First-principles data

[r²SCAN ΔSCF on r²SCAN+rVV10 geometries] Ru(0001), with a quarter layer of O in hcp hollows (2×2), Br atom (bonded to Hf, and to Ru of the surface) of intact adsorbed HfBr4, coverage 0.99 per nm² (remark: its lab check passed, but had no case like this; partly dissociated, with a bond stretched by over 18%; a bond of the surface opens): Br 3d5/2 binding energy (referenced to the Fermi level, calibrated to one measured line) = 69.00 eV
[HSE] Si (elemental silicon), Zr interstitial defect, charge 0, spin 1, about C3v symmetry, nucleus: Si with 4 Si at 2.33 to 2.35 Å, 4.54 Å from the atom with the most spin, mean of 6 alike (remark: the ground state is unsure; not fully relaxed): Voronoi spin population of the atom = 0.009 electrons, s-projected spin magnetization within the atom's PAW sphere = 0.002 electrons, N_d↑ − N_d↓ in the atom's PAW sphere = 0.001 electrons
[CCSD(T)//ωB97X-D3(BJ)] BBr3 + SiH4 → BBr2SiH3 + HBr (silylation, gas phase) (remark: not checked against measurements; its basis overbinds saddles with such heavy atoms, so the barrier is probably too low): enthalpy of activation at 298 K (singlet pathway, from separated reactants) = 153.1 kJ/mol
[r²SCAN-D4/SMD//B3LYP-D4] the aqueous cleavage of the Si-O bond of SiF3-OSi(NH2)3 (a cluster model of silicon oxynitride) by acid hydrolysis with H3O⁺, 3 further explicit waters, etchant at 1 mol/L, an alternative to the lowest path found, associative path (remark: this method missed its lab check; rough, as a constrained structure stands in for a saddle): largest free energy barrier at 25 °C measured from the reactants or any preceding minimum = 37.6 kJ/mol
[a collision-limit estimate on r²SCAN-D4//PBE0-D3(BJ)] gas-phase reaction Si(tBu)(NMe2)3 → Si(NMe2)3 + tBu (remark: not checked against measurements): maximum possible log10 k∞ at 200 °C, k∞ in s⁻¹ = -9.8, maximum possible log10 k∞ at 300 °C, k∞ in s⁻¹ = -4.5, maximum possible log10 k∞ at 400 °C, k∞ in s⁻¹ = -0.7
[harmonic transition-state theory on rev-vdW-DF2] the reaction CH3OH* → CH3O* + H* on Si-terminated Mo5Si3(110) (remark: this method missed its lab check on barriers): 200 °C forward rate constant, log10(k/s⁻¹) = 10.0, 300 °C forward rate constant, log10(k/s⁻¹) = 10.5, 400 °C forward rate constant, log10(k/s⁻¹) = 10.8, log10 k_b (s⁻¹ per site, unit coverages) at 300 °C = -0.4, log10 of the reaction probability per gas-surface collision at 300 °C = -1.2
[PBE0-D3(BJ)] gaseous Sr(dmamp)2, dmamp: 1-dimethylamino-2-methyl-2-propoxo: permanent electric dipole moment = 2.76 D, E_HOMO = -5.70 eV, theoretical E_LUMO − E_HOMO = 4.87 eV, ZPE = 1042.1 kJ/mol, standard-state entropy at 298 K = 647 J/(mol K), harmonic frequency of the strongest IR band = 2979 cm^-1
[LAK on r²SCAN geometries] amorphous oxide with a metal composition of In:Ga:Zn = 1:2:1, O atom (bonded to 2 Ga and 1 Zn; 3.60 Å from the defect) at an O vacancy (charge +2; the missing O was bonded to 2 In and 1 Ga; nearest metals Ga at 2.0 Å, In at 2.0 Å, In at 2.9 Å, In at 3.4 Å and Ga at 3.5 Å) (remark: such values missed their lab check; a learned potential made the glass; includes a lasting rearrangement of the glass; the sign means little, as η is near 1): ¹⁷O quadrupolar coupling constant C_Q = 4.85 MHz
[ωB97M-V//ωB97X-D3(BJ)] gas-phase ion-pair formation e⁻ + RuCpEt(CO)2 → RuCp(CO)2⁻ + C2H5⁺ + e⁻ (remark: not checked against measurements): thermochemical onset at 0 K = 8.48 eV
[HSE] 4H-carborundum, complex formed by a substitutional P impurity at the Si site and a Si-site vacancy, 4H polytype, Si(h) and Si(k) sites, q = 0, S = 3/2, symmetry ~Cs (remark: such values missed their lab check; not corrected for spin contamination; values under 150 MHz may be the supercell's): ZFS parameter D (spin-spin only) = 555 MHz, spin-spin ZFS parameter abs(E_SS) = 11 MHz
[PBE0-D3(BJ)//ωB97X-D3(BJ)] the gas-phase reaction MoO2Br2 + SiH3OSiOSiH3 → MoO2(SiBr(OSiH3)2)Br, second reactant: a molecular model of a twofold Si, which is a silylene; surface modeled: silica (remark: not checked against measurements): enthalpy of the singlet transition state for step 2 of 2 relative to the separated reactants at 298 K = -131.5 kJ/mol
[RPBE on rescaled r²SCAN geometries] CoSi (cobalt monosilicide) (space group P2_13), unsupported nanowire of diameter 0.55 nm with its axis along [110], made, 14 atoms per unit cell, composition Co7Si7 (remark: not checked against measurements; partly reconstructed from the ideal cut): excess energy with respect to bulk at 0 K = 1.088 eV/atom, energy relative to bulk, normalised to the nominal surface area (T = 0 K) = 2.21 J m⁻²
[LC-ωPBE-D3(BJ)/SMD//B3LYP-D4] oxidative attack of HO2⁻ on the Ge–H bond of the germanium model cluster GeH(GeH3)2-H in water, etchant conc. 1 M, single-step oxidation, 2 added explicit H₂O (remark: this method missed its lab check; the change with temperature is unreliable; B3LYP-D4 and ωB97M-V disagree, so the saddle may be misplaced; ωB97M-V's barriers for Ge and SiGe are far above those from measured etch rates): log10 k (Eyring, per bond, k in s⁻¹, 80 °C, 1 M etchant) = -12.9
[PBEsol ΔSCF on r²SCAN+rVV10 geometries] clean m-HfO2(-111), Mo atom (bonded to 6 C) of intact adsorbed Mo(CO)6, 0.76 nm⁻² coverage (remark: not checked against measurements; less sure for a transition metal in a compound): core-level Mo 3d5/2 binding-energy shift (relative to Mo bonded to 6 C in gaseous hexacarbonylmolybdenum) = -1.74 eV
[detailed balance with unit sticking on RPBE//rev-vdW-DF2] Ta(CH3)3Cl2 adsorbate on an ε-TaN(10-11) slab with N termination (remark: the same calculation in rev-vdW-DF2 missed its lab check on binding energies; some starts fell apart, so it may be short-lived): log10 of the desorption rate constant in s⁻¹ at 200 °C = 4.5, log10 of the desorption rate constant in s⁻¹ at 300 °C = 7.2, log10 of the desorption rate constant in s⁻¹ at 400 °C = 9.1
[rev-vdW-DF2] single Si-on-Ni antisite defect 1.6 Å under the NiSi(010) surface with Ni/Si termination, cell edges b₀ < a₀ < c₀ (remark: metastable, as a structure with a displaced host atom lies lower): height h of Si above the top atoms of the bare surface = -1.21 Å, off-center displacement of Si = 0.45 Å, distance from the Si atom to its nearest Si neighbor = 2.39 Å, shortest Si–Ni distance = 2.40 Å, atoms-in-molecules (AIM) charge of silicon = 0.08 e, maximal displacement magnitude among host atoms = 0.54 Å